DFT results

6H-silicon carbide in P63mc, No. 186, +1.8% shear strain between [11-20] and [1-100]; HSE06 hybrid DFT; calculated band gap 2.78 eV [lab value: unstrained SiC (α (mainly 6H), P63mc): band gap 2.86 eV (298 K)]
TaAgGa2 in P4/mmm, on the lattice of TaCuGa2; MS2; calculated band gap 0.00 eV